{"formula": "cuprite (Cu2O)", "xc": "an optimally tuned hybrid (PBE-based)", "tuned short-range Hartree–Fock exchange fraction [%]": 26.5, "spread of the WF selected for tuning [Å²]": 0.80}